Calculated properties

MgCN2 in P63/mmc; PBEsol; wavenumber of the lowest-lying optical phonon at the Brillouin zone centre (negative if imaginary) 31.52 cm^-1; average lattice thermal conductivity at 300 K 21.66 W m⁻¹ K⁻¹; phonon thermal conductivity κph in the plane normal to c at 300 K 21.39 W m⁻¹ K⁻¹; c-axis κ_lat at 300 K 22.21 W m⁻¹ K⁻¹; lattice thermal conductivity (κxx + κyy + κzz)/3 at 300 K with one isotope per element 22.26 W m⁻¹ K⁻¹